DFT results

We ran PET-OMat-S (machine-learned potential) on the (010) surface of BaIn (space group Cmcm) (12.4 Å film) and found that its surface formation energy is 0.22 J m-2.

When the (010) surface of MgAu3Zn4 (space group C2/m) (9.1 Å film) is calculated with r2SCAN+SOC (remark: doubtful: it includes the strain energy of another functional's geometry), the surface formation energy is 1.18 J m-2.

We ran r2SCAN on the (001) surface of Ta4Pd (space group Fmmm) (11.1 Å film) and found that its surface formation energy is 2.56 J m-2.

We ran PBEsol on the (100) surface of W₄Mn (space group I4/m) (3.4 Å film) and found that its surface formation energy is 3.53 J m-2.

When the (100) surface of Nb6WPd (space group I4/mmm) (4.6 Å film) is calculated with r2SCAN, the surface formation energy is 2.35 J m-2.

We ran r2SCAN on the (311) surface of ScRh3 (space group Pm-3m) (7.0 Å film) and found that its surface formation energy is 2.32 J m-2.

When the (100) surface of Zr₂AuC (space group Cmcm) (6.5 Å film) is calculated with PET-OMat-S (machine-learned potential), the surface formation energy is 1.92 J m-2.

We ran HSE06 on the (0001) surface of MoRu2 (space group P63/mmc) (6.5 Å film) (remark: doubtful: it includes the strain energy of another functional's geometry) and found that its surface formation energy is 2.21 J m-2.

When the (112̄0) surface of Ca₂Cu₂PAs (space group P6̄m2) (4.1 Å film) is calculated with optB86b-vdW (remark: doubtful: it includes the strain energy of another functional's geometry), the surface formation energy is 1.17 J m-2.

When the (110) surface of Sc₂InAlN₄ (space group P4/mmm) (11.1 Å film) is calculated with MACE-MPA-0+D3(BJ) (machine-learned potential), the surface formation energy is 1.37 J m-2.

When the (100) surface of K2HgSnSe4 (space group I-42m) (12.0 Å film) is calculated with r2SCAN, the surface formation energy is 0.22 J m-2.

When the (10-10) surface of Hf2Si (space group P-62m) (18.8 Å film) is calculated with r2SCAN+SOC, the surface formation energy is 2.28 J m-2.

We ran BLYP on the (0001) surface of PtCu₃ (space group P6₃/mmc) (6.3 Å film) (remark: doubtful: it includes the strain energy of another functional's geometry) and found that its surface formation energy is 1.05 J m-2.

When the (100) surface of Hf₂N₂Se (space group Immm) (5.3 Å film) is calculated with r2SCAN, the surface formation energy is 2.06 J m-2.

When the (311) surface of L12 Pd₃Sn (space group Pm3̄m) (6.0 Å film) is calculated with PBEsol, the surface formation energy is 1.68 J m-2.

We ran HSE06 on the (100) surface of Sc₃As₂Se (space group Immm) (7.6 Å film) (remark: doubtful: it includes the strain energy of another functional's geometry) and found that its surface formation energy is 1.31 J m-2.

We ran LDA on the (001) surface of KCl3 (space group P-1) (7.6 Å film) (remark: doubtful: it includes the strain energy of another functional's geometry) and found that its surface formation energy is 0.12 J m-2.

We ran LDA on the (110) surface of La2Ni3Si2 (space group C2/m) (10.4 Å film) (remark: doubtful: it includes the strain energy of another functional's geometry) and found that its surface formation energy is 1.63 J m-2.

When the (001) surface of Zn₂ZrGe₂ (space group Cmcm) (3.8 Å film) is calculated with PET-OMAD-S (machine-learned potential), the surface formation energy is 1.31 J m-2.

When the (100) surface of MgIrGe (space group P4/nmm) (12.2 Å film) is calculated with LDA+SOC (remark: doubtful: it includes the strain energy of another functional's geometry), the surface formation energy is 1.49 J m-2.

When the (010) surface of PtPdTe₂Se₂ (space group Pc) (6.5 Å film) is calculated with HSE06 (remark: doubtful: it includes the strain energy of another functional's geometry), the surface formation energy is -0.02 J m-2.

When the (110) surface of BaInP (space group P4/nmm) (9.6 Å film) is calculated with HSE06 (remark: doubtful: it includes the strain energy of another functional's geometry), the surface formation energy is 0.28 J m-2.

When the (101̄0) surface of In₂AlN₃ (space group P3̄m1) (10.9 Å film) is calculated with r2SCAN+D3(BJ), the surface formation energy is 2.56 J m-2.

We ran HSE06 on the (001) surface of Ba₂PbF₆ (space group Immm) (6.4 Å film) and found that its surface formation energy is 0.47 J m-2.